We ran BEEF-vdW on the (010) surface of Hf2NiGeSi (space group C2/m) (7.7 Å film) and found that its WF is 4.51 eV.
We ran LDA+U on a two-dimensional crystal of CuO<sub>2</sub> (space group R-3m, No. 166) (4-layer stack) and found that its WF is 7.97 eV.
When the (0 0 1) face of Pd<sub>4</sub>LaGe<sub>2</sub> (space group P4<sub>2</sub>/mnm, No. 136) (5.9-Å-thick slab) is calculated with PBEsol, the WF is 3.86 eV.
We ran r2SCAN on the (0 0 1) face of W<sub>3</sub>Ta<sub>2</sub> (space group P4/mmm, No. 123) (8.0-Å-thick slab) and found that its WF is 4.07 eV.
We ran PBEsol on a slab model of the (001) surface of Sn<sub>3</sub>Pd<sub>4</sub>Mg<sub>2</sub> (approximately 9 Å in thickness, {0001}-oriented in the parent hexagonal frame, silicon in place of the outermost tin) and found that its WF is 4.96 eV.
When Bi replacing Te (site 3 of 4) in a sheet of ordered HfSe<sub>1.2</sub>Te<sub>0.8</sub> (1-in-8 replacement) is calculated with PBEsol, the WF is 5.02 eV.
We ran r2SCAN on the (0 1 0) face of Sc<sub>3</sub>As<sub>2</sub>S (space group Immm, No. 71) (8.0-Å-thick slab) and found that its WF is 3.43 eV.
When the (10-10) surface of Hf6VAs2 (space group P-62m) (6.4 Å film) is calculated with HISS, the WF is 3.63 eV.
We ran HSE12 on the (11-20) face of Sn<sub>2</sub>Rh<sub>4</sub>YCa (space group P-6m2, No. 187) (4.4-Å-thick slab) (remark: doubtful) and found that its WF is 3.62 eV.
When the (0 1 0) face of In<sub>2</sub>CaBa<sub>2</sub>Sb<sub>4</sub> (space group C2/m, No. 12) (10.2-Å-thick slab) is calculated with r2SCAN, the WF is 3.72 eV.
When the (10-10) face of Ni<sub>5</sub>Ir (space group P-62m, No. 189) (3.8-Å-thick slab) is calculated with HSE06 (remark: doubtful), the WF is 4.40 eV.
We ran r2SCAN on Nb replacing Mo in a sheet of MoTe<sub>2</sub> (1-in-12 replacement) and found that its WF is 5.14 eV.
When the (001) surface of Ti6AuGa5 (space group Immm) (11.8 Å film) is calculated with PBEsol, the WF is 4.19 eV.
We ran rev-vdW-DF2 on the (0 1 0) face of SnIn<sub>2</sub>Au<sub>3</sub> (space group P2<sub>1</sub>/m, No. 11) (5.8-Å-thick slab) and found that its WF is 4.50 eV.
We ran PBEsol on the (1 0 1) face of AlCoTa<sub>4</sub> (space group P4/mcc, No. 124) (7.8-Å-thick slab) and found that its WF is 4.39 eV.
When the (1 1 0) face of Al<sub>2</sub>InIr<sub>3</sub> (space group P4/mmm, No. 123) (4.2-Å-thick slab) is calculated with MS1, the WF is 4.94 eV.
When the (1 0 0) face of Rh<sub>2</sub>YAs<sub>2</sub> (space group P4/nmm, No. 129) (8.3-Å-thick slab) is calculated with AM05, the WF is 3.90 eV.
When the (1 1 0) face of SnAg<sub>4</sub>Au (space group Amm2, No. 38) (7.7-Å-thick slab) is calculated with AM05 (remark: doubtful: the cells may differ in a second way, such as a distortion that only some of them made, so their differences needn't come from the stated change), the WF is 4.43 eV.
When the (010) surface of MoInO4 (space group Cmmm) (13.6 Å film) is calculated with vdW-DF-C09, the WF is 4.65 eV.
When the (1 1 0) face of Ni<sub>2</sub>TaHf<sub>3</sub> (space group Fmm2, No. 42) (8.8-Å-thick slab) is calculated with BEEF-vdW, the WF is 4.08 eV.
We ran optB88-vdW on the (0 1 0) face of Sc<sub>3</sub>AsTe<sub>2</sub> (space group C2/c, No. 15) (18.0-Å-thick slab) and found that its WF is 3.67 eV.
We ran r2SCAN on the (1 1 0) face of Cu<sub>2</sub>NiFe (space group P4mm, No. 99) (3.5-Å-thick slab) and found that its WF is 4.56 eV.
We ran r2SCAN on the (1 0 0) face of MoNbGe<sub>4</sub> (space group C2/m, No. 12) (12.5-Å-thick slab) and found that its WF is 4.28 eV.
We ran HSE06 on a slab model of the (110) surface of PdPtZrSc (thickness ≈ 9 Å) and found that its WF is 3.64 eV.
We ran HSE06 on the (1 0 0) face of SnGaAu<sub>2</sub>La (space group P4/nmm, No. 129) (6.8-Å-thick slab) and found that its WF is 3.95 eV.
We ran r2SCAN on the (1 0 0) face of Pd<sub>2</sub>W (space group Immm, No. 71) (6.9-Å-thick slab) and found that its WF is 4.70 eV.
When the (11-20) face of Mn<sub>6</sub>CN<sub>2</sub> (space group P-31m, No. 162) (9.4-Å-thick slab) is calculated with r2SCAN (remark: doubtful), the WF is 3.54 eV.
We ran HISS on the (100) surface of LuPb2 (space group I4/mmm) (7.7 Å film) and found that its WF is 3.74 eV.
We ran HSE06 on the (11-20) face of Cu<sub>2</sub>CaAs<sub>2</sub> (space group P-3m1, No. 164) (4.0-Å-thick slab) and found that its WF is 4.36 eV.
We ran r2SCAN on the (1 1 0) face of Zn<sub>2</sub>PdTi (space group F-43m, No. 216) (8.6-Å-thick slab) and found that its WF is 4.37 eV.
We ran r2SCAN on the (10-11) face of Al<sub>6</sub>CuLa<sub>2</sub>Si<sub>4</sub> (space group R-3m, No. 166) (10.8-Å-thick slab) and found that its WF is 3.51 eV.
We ran r2SCAN on the (100) surface of ScNiSn (space group Pnma) (6.6 Å film) and found that its WF is 4.13 eV.